Calculated properties

Task: estimate the r2SCAN+U shifted to the HSE06 gap result for SrCo2F6 [P-31m].
Answer: refractive index at 589 nm (across c) 1.49 and refractive index at 589 nm (along c) 1.47

Q: What does r2SCAN meta-GGA give for Sn6Ru3Ba [Cmcm, orthorhombic]?
A: The mean Bader charge (Ba) is 1.26 e, the mean Bader charge (Ru) is -0.73 e and the mean Bader charge (Sn) is 0.15 e.

Task: estimate the r2SCAN meta-GGA result for Ga7Li2 [Cm, monoclinic].
Answer: electron effective mass 0.27 electron masses

Task: estimate the r2SCAN meta-GGA result for Ba2SrLaO4 [P2/m].
Answer: elastic constant (C11) 156 GPa, elastic constant (C12) 56.6 GPa, elastic constant (C13) 62.0 GPa, elastic constant (C22) 158 GPa, elastic constant (C23) 63.3 GPa and elastic constant (C33) 149 GPa

Task: estimate the r2SCAN+rVV10 result for C14H12BrNO [P-1, triclinic].
Answer: gap slope with pressure -54.7 meV/GPa, calculated gap slope with log volume 0.66 eV, calculated least direct gap slope with log volume 0.66 eV and hydrostatic bulk modulus 12.1 GPa

Task: estimate the r2SCAN meta-GGA result for Nb5Sb [Cmmm, orthorhombic].
Answer: wavelength (dip in reflectance) 440 nm and reflectance (dip in reflectance) 50 %

Task: estimate the r2SCAN meta-GGA result for PdRu4Ti5 [P4/mmm, tetragonal].
Answer: unscreened plasma energy of free electrons 3.66 eV, least unscreened plasma energy over polarisations 3.30 eV, lowest plasmon 10.95 eV, sunlight absorbed by an opaque piece 44 %, daylight through a 10 nm film 14 % and width of hyperbolic range 0.00 eV

Task: estimate the HSE06 hybrid DFT result for ReBrCl3 [C2/m, monoclinic].
Answer: calculated band gap 2.25 eV